Crystal & Theory & Remark & Result \\
\hline
isolated Al adatom at an Cu-alloyed B-type step edge on Al(111) (Cu in alternate edge sites) & transition-state theory on RPBE with r2SCAN+rVV10's prefactor & the same calculation in r2SCAN+rVV10 missed its lab check on barriers; the added element's arrangement is assumed & rate per path of descending the step by a hop (25 °C) 5.9e+08 s⁻¹; rate per path of descending the step by a hop (100 °C) 3.3e+09 s⁻¹; rate per path of descending the step by a hop (250 °C) 2.4e+10 s⁻¹; rate per path of descending the step by a hop (400 °C) 7.1e+10 s⁻¹ \\
single In adatom at an A step (with a square microfacet) of Ru(0001) & transition-state theory on RPBE with PBEsol's prefactor & the same calculation in r2SCAN+rVV10 missed its lab check on barriers; only a scale, as the barrier is under 3 kT & rate per path of descending the step by a hop (250 °C) 9e+10 s⁻¹; rate per path of descending the step by a hop (400 °C) 1.5e+11 s⁻¹ \\